Computed values

When rhombohedral ordered InAs0.4Sb0.6 (R3m, rhombohedral) is calculated with PBEsol (remark: without LO-TO splitting), the ω_max(Γ) is 205 1/cm.

When trigonal HfSiC2 (P3m1, trigonal) is calculated with PBE (remark: without LO-TO splitting), the ω_max(Γ) is 805 1/cm.

We ran MACE-MPA-0 (machine-learned potential) on tetragonal Ni2CoFe2 (I4/mmm, tetragonal) (remark: without LO-TO splitting) and found that its ω_max(Γ) is 230 1/cm.

When TaNb3N4 (P-6m2) is calculated with SevenNet-0 (machine-learned potential) (remark: without LO-TO splitting), the ω_max(Γ) is 558 1/cm.

When trigonal MnSiSb2 (P3m1, trigonal) is calculated with MACE-MPA-0 (machine-learned potential) (remark: doubtful: it relaxed to a cell whose proportions differ from the given one's by over 8%; without LO-TO splitting), the ω_max(Γ) is 310 1/cm.

We ran PET-OMat-S (machine-learned potential) on orthorhombic Zr3CN2 (Immm, orthorhombic) (remark: without LO-TO splitting) and found that its ω_max(Γ) is 565 1/cm.

When trigonal AlGaInAs3 (P3m1, trigonal) is calculated with SevenNet-0 (machine-learned potential) (remark: without LO-TO splitting), the ω_max(Γ) is 303 1/cm.

When ZrPtSi2 (Pmn21) is calculated with PBE (remark: without LO-TO splitting), the ω_max(Γ) is 340 1/cm.

When a nanosheet of hexagonal germanium carbide (GeC) (P-6m2, hexagonal) (2L) is calculated with rev-vdW-DF2 (remark: without LO-TO splitting), the ω_max(Γ) is 837 1/cm.

When rhombohedral ordered Sn0.5Ge0.25Si0.25 (R3m, rhombohedral) is calculated with MACE-MPA-0 (machine-learned potential) (remark: without LO-TO splitting), the ω_max(Γ) is 295 1/cm.

We ran PET-MAD-S 1.6 (machine-learned potential) on monoclinic Cd3Os4Si3 (C2/m, monoclinic) (remark: without LO-TO splitting) and found that its ω_max(Γ) is 403 1/cm.

We ran PET-MAD-S 1.6+D3(BJ) (machine-learned potential) on Hf3TiSe8 (C2/m) (remark: without LO-TO splitting) and found that its ω_max(Γ) is 255 1/cm.

We ran EAM (force field) on trigonal NiPtFe (P3m1, trigonal) (remark: without LO-TO splitting) and found that its ω_max(Γ) is 275 1/cm.

We ran PET-OMat-S (machine-learned potential) on Mg3Sn (P63/mmc) (remark: without LO-TO splitting) and found that its ω_max(Γ) is 240 1/cm.

We ran LDA on rhombohedral HgPbSe2 (R3m, rhombohedral) (remark: without LO-TO splitting) and found that its ω_max(Γ) is 180 1/cm.

We ran PBE on orthorhombic ordered Ga0.8Al0.2Sb (Imm2, orthorhombic) (remark: without LO-TO splitting) and found that its ω_max(Γ) is 304 1/cm.